A pair made of substitutional C on the O site and substitutional Ba on the Hf site in baddeleyite-type HfO$_{2}$ (charge +2, on the O site with 3 Hf at 2.04 to 2.14 Å, atom: Ba with 8 O at 2.36 to 3.18 Å, part of the defect) was studied in HSE06 ΔSCF on r2SCAN geometries (remark: such values missed their lab check, which had only other elements), where its core-level Ba 3d binding-energy shift (relative to Ba on Hf's site at charge -2) equals 2.12 eV.